DFT results

Compound  Symmetry  Case  Theory  Remark  Shortest Ru–Ru bond length at peak stress among bonds present in the unstrained crystal [Å]  d_max(Ru–Ru) at peak stress over the neighbour pairs of the undeformed lattice [Å]
Ru  Fm-3m  in tension along [210], other stresses relaxed  DFT-r2SCAN  past the first instability in r2SCAN  2.62  3.05